First-principles data

Q: What does SevenNet-l3i5 (machine-learned potential) give for Ta$_{3}$Cr (P4/mmm)?
A: The enthalpy of formation is 0.0 eV atom⁻¹.

Task: estimate the r2SCAN+rVV10 result for Ag$_{2}$CuGeS$_{4}$ (I-4).
Answer: density of states within about 0.2 eV of the Fermi energy 0.729 states/eV per atom

Task: estimate the r2SCAN+D4 result for CsHgInI$_{6}$ (P312) (remark: doubtful).
Answer: harmonic mean of the directional hole effective masses 2.267 m0

Q: What does PET-MAD-S 1.6 (machine-learned potential) give for BaSrCuAs2 (Cmc21) (+4.5% shear strain between [001] and [010]) (remark: doubtful: it relaxed to a cell whose proportions differ from the given one's by over 8%; without LO-TO splitting)?
A: The highest-frequency Γ mode without LO–TO splitting is 220 1/cm.

Q: What does DFT (PBEsol) give for Cs$_{2}$Na$_{2}$ZrS$_{3}$Se (P1) (remark: doubtful)?
A: The harmonic mean of the directional hole effective masses is 4.596 m0.

Task: estimate the WC result for scandium monotelluride (ScTe) (P6$_{3}$/mmc).
Answer: minimum optical phonon frequency ω$_{min}$ at the Γ point (imaginary modes negative) 78.87 1/cm

Task: estimate the r2SCAN meta-GGA result for Li3Cl2At (Imm2) (+2.4% biaxial strain in the (001) plane).
Answer: unit cell dimension a 4.325 Å, b-axis lattice constant 12.95 Å, unit-cell parameter c 5.344 Å, ρ 3.348 g/cc, avg. NN distance r$_{NN}$ 2.457 Å and distance from lithium to the closest atom in its first coordination shell 2.365 Å

Q: What does MS2 give for osmium monoboride (OsB) (P-6m2)?
A: The density of states within about 0.2 eV of the Fermi energy is 0.258 states/eV per atom, the mean magnitude of the group velocity on the Fermi surface is 7.547 10⁵ m/s, the orientationally averaged unscreened plasma frequency is 6.525 eV, the intraband plasma frequency ω$_{p}$ (E ∥ ab) is 7.139 eV, the ω$_{p}$ ∥ c is 5.078 eV and the bulk resistivity × MFP, directional mean is 9.926 10⁻¹⁶ Ω m².

In the lab, unstrained Si3N4 (c (cubic), Fd-3m) shows a band gap of 4.8 eV.
Q: What does r2SCANh give for beta-trisilicon tetranitride (P6$_{3}$/m) (-2.25% uniaxial deformation along [11-20])?
A: The calculated min. direct gap is 5.940 eV.

Q: What does DFT (PBEsol) give for TiTa$_{2}$Nb$_{5}$ (I4/mmm)?
A: The elastic modulus C$_{33}$ is 256.9 GPa, the elastic modulus C$_{44}$ is 41.44 GPa, the ν$_{H}$ is 0.381, the longitudinal sound velocity v$_{l}$ (polycrystalline) is 4.832 km/s, the S-wave velocity of the polycrystalline material is 2.118 km/s and the Θ$_{D}$ (elastic) is 274.9 K.

Q: What does HSE06 hybrid DFT give for Zr$_{3}$O$_{2}$S (P6$_{3}$/mmc)?
A: The calculated E$_{gap}$ is 0.0 eV.

Q: What does DFT (PBEsol) give for Pb2Mn2S3Te (Pm) (remark: not the ground state)?
A: The net spin moment is 1.2 μ_B/atom.